compound  space group  system  method  remark  valence band maximum below the vacuum level [eV]
PbB2O3F2  No. 157  2D sheet, 1 monolayer  r2SCAN+rVV10  doubtful  11.30
Hf3TiS5Se3  No. 8  2D sheet, 2L  mBEEF  -  6.43
LuCuZnAs2  No. 156  (11-20) surface, thickness t = 4.0 Å  PBEsol  -  4.59
BaSrSi  No. 216  (110) surface, thickness t = 13.6 Å  r2SCAN+SOC  -  2.63
Hf2TiS5Se  -  2D sheet  LDA  -  6.20
LiCaGaF6  P312  (11-20) surface, 5.1 Å film  HSE06  -  9.89
Cs2TlMnCl6  -  (110) film, about 8 Å thick (on the ordered crystal's own axes), with F for the outermost Cl  HSEsol  -  6.31
Ge5Si  P21/m  (100) surface, 13.8 Å film, hydrogen-capped  optB88-vdW  -  4.24
GaAlNSb  No. 9  (010) surface, thickness t = 7.5 Å  PBEsol  -  4.48
InGa2P3  No. 12  (100) surface, thickness t = 6.0 Å  HSE06  -  4.99
TiRuO3  No. 11  (010) surface, thickness t = 11.0 Å  PBEsol  -  4.28
LiLa2O3H  Immm  (010) surface, 9.3 Å film  BLYP  -  3.55
Mn2SnS6  C2/m  sheet, 2 layers  HSE06  -  6.51
RuSeTe  P21/c  (001) surface, 12.3 Å film  r2SCAN  -  4.82
ZnPS3  -  neutral missing sulfur atom (site 2 of 3) in a sheet, 30-atom supercell  HISS  doubtful  7.44
CsTl2NbTe4  No. 121  (001) surface, thickness t = 18.0 Å  HSE06  -  5.74